First-principles data

At the HISS level, the (112̄0) surface of Rb₂NaMnH₆ (rubidium sodium manganese hydride) (P3̄m1) (5.9 Å film) (remark: doubtful: the result may have an error that comes from the set-up or the analysis) shows a largest single-site spin moment (m_max) of 1.755 μ_B.